We ran r²SCAN+rVV10 on a free-standing (110) slab of tetragonal (P42/nmc) HfO2 with 6 cation layers (orientation given for a 3.6 × 3.6 × 5.2 Å bulk cell, top and bottom each with 1 × (O exchanged for 2 Cl) per 26 Å²) (remark: not checked against measurements) and found that its relative energy of the parent bulk polymorph, referenced to bulk monoclinic P21/c is 127.8 meV per cation.